DFT results

When Co4GeSi3 in R3, no. 146 (at 7.5 gigapascals) is calculated with PBE, the change in volume is -3.295 %.
When LiPS4Zn in I-4, no. 82 (at 2 gigapascals) is calculated with PBE, the change in volume is -5.804 %.
We ran PBEsol on geikielite (MgO3Ti) in R-3, no. 148 (at 9 gigapascals) and found that its change in volume is -4.643 %.
We ran PBE on AlGaIn2S6 in P-6m2, no. 187 (at 0.5 gigapascals) and found that its change in volume is -0.643 %.
When S2YZr in R-3m, no. 166 (at 6 gigapascals) is calculated with PBE, the change in volume is -4.726 %.
We ran PBEsol on As2O6Pb in P-31m, no. 162 (at 5 gigapascals) and found that its change in volume is -3.855 %.
We ran PBE+D3(BJ) on Ga2TeSe in P3m1 (at 8 GPa) and found that its change in volume is -14.90 %.
We ran PBE on HfZr in P-6m2 (at 1.5 GPa) and found that its change in volume is -1.442 %.
When Cl3Hf in P63/mcm, no. 193 (at 1.5 gigapascals) is calculated with r²SCAN+D3(BJ), the change in volume is -7.116 %.
When Ag2CuSn in P3m1, no. 156 (at 5 gigapascals) is calculated with r²SCAN, the change in volume is -5.044 %.
When wurtzite AsIn (at 3 gigapascals) is calculated with PBE, the change in volume is -5.311 %.
We ran r²SCAN on LiNbO2 in P63/mmc (at 4.5 GPa) and found that its change in volume is -2.652 %.
We ran r²SCAN+D3(BJ) on AlB3N4 in P-6m2 (at 4 GPa) and found that its change in volume is -8.831 %.
When O6ScTi2Y in P3m1, no. 156 (at 1.5 gigapascals) is calculated with PBE, the change in volume is -1.059 %.
We ran PBE on As2Ga5PSb2 in R3m, no. 160 (at 6 gigapascals) and found that its change in volume is -8.485 %.
When 4H-CSi (at 9 gigapascals) is calculated with PBEsol, the change in volume is -3.708 %.